| crystal | symmetry | case | method | remark | result | expt. |
|---|---|---|---|---|---|---|
| Sn$_4$S$_2$SeTe | Pm | - | rev-vdW-DF2 | - | calculated bandgap 0.45 eV | - |
| HgZn$_2$S$_2$Se | P3m1 | - | PET-OMat-S (machine-learned potential) | - | K$_0$ 57 GPa | - |
| Al3N2As | P3m1 | - | DFT-PBEsol | - | formation enthalpy -0.78 eV atom⁻¹ | - |
| CoPd$_2$NiGe$_4$ | Pm | - | SevenNet-0 (machine-learned potential) | doubtful: it relaxed to a cell whose proportions differ from the given one's by over 8%; without LO-TO splitting | highest phonon wavenumber at q = 0 (without LO–TO splitting) 256 cm⁻¹ | - |
| TaSbCl | P3m1 | - | PBE+D3(BJ) | - | formation enthalpy -0.41 eV atom⁻¹ | - |
| TaMo | Cmmm | - | PET-OMat-S (machine-learned potential) | - | V/N 16.9 Å3/atom | - |
| 4H-ZnS | P6$_3$mc | -4.5% biaxial strain in the (0001) plane | DFT-PBE | - | total (electronic + ionic) dielectric constant 8.7 | unstrained ZnS (zincblende, F-43m): static permittivity = 8.5 |
| LiCoOSe | R3m | at 4.5 GPa | PET-OMat-S (machine-learned potential) | - | frequency of the lowest Γ-point optical mode (negative values denote imaginary frequencies) 173.8 cm⁻¹ | - |